Formula, Symmetry, Functional, Remark, Result
Ni2PdLa3, #123, MACE-MPA-0 (machine-learned potential), -, heat of formation -0.4 eV/atom
InPb2, I4/mmm, LDA (VWN), doubtful, average band velocity magnitude at EF 11.34 10⁵ m/s
ordered Ba0.5Sr0.5PbZnN2, #38, DFT (r2SCAN), -, heat of formation -0.1 eV/atom
Al3CuP2Se2, #115, DFT (PBEsol), doubtful, "orientationally averaged electronic relative permittivity εr,∞ 8.285; zero-frequency electronic refractive index (directional average) 2.878"
HfO2, #31, DFT (r2SCAN), doubtful, directionally averaged hole effective mass (harmonic mean) 3.193 m₀
Co2Rh2NiAg, Amm2, DFT (r2SCAN), -, density of electronic states g(E) within roughly 0.2 eV on either side of the Fermi level 0.708 states/eV per atom; electron spin polarization in an energy window around EF -53.09 %; largest on-site spin moment 2.128 μB
AgCu7, #225, DFT (PBEsol), -, heat of formation 0.1 eV/atom
In6ScMg, #123, SOGGA11, -, volume per atom 25 Å³/atom